At the transition-state theory on optB88-vdW//r²SCAN+rVV10 (no better than guessing on published processes) level, the initial uptake of bis(cyclopentadienyl)dihydridomolybdenum after the inhibitor (dimethylamino)trimethylsilane (100 Pa; a full layer wherever it stays) on uncovered W(110) vs. NH₂/NH-terminated amorphous Si₃N₄ (4.3 and 4.3 per nm² respectively) (precursor at 10 Pa) (remark: r2SCAN+rVV10 missed its lab check on sticking probabilities; first steps on ideal surfaces, not a film's selectivity; one patch of a glass that a learned potential made; the slab has a lower form; this approach missed its lab check on selectivity; uptake on W(110) is rough) shows a log10 of the uptake selectivity for W(110) over Si₃N₄ (ratio of rates) at 150 °C of 9.1, a log10 of the uptake selectivity for W(110) over Si₃N₄ (ratio of rates) at 250 °C of 7.4 and a log10 of the uptake selectivity for W(110) over Si₃N₄ (ratio of rates) at 350 °C of 6.3.